{"formula": "bare Mo(110)", "case": "surface Mo atom (bonded to 10 Mo, and to N of the adsorbate; 0.1 Å above the adsorbate-free surface's top heavy atom; one of 2 alike) beside reacted Sn(NMe2)4 (split into C4H12N2Sn (on Mo) and 2 × C2H6N (on Mo)), coverage 0.89 per nm²", "xc": "RPBE ΔSCF on r²SCAN+rVV10 geometries", "remark": "its lab check passed, but had no case like this; other products may be lower", "Fermi-referenced Mo 3d5/2 XPS binding energy calibrated to a single measured peak [eV]": 227.72, "Mo 3d5/2 binding energy shift relative to the substrate peak [eV]": -0.18}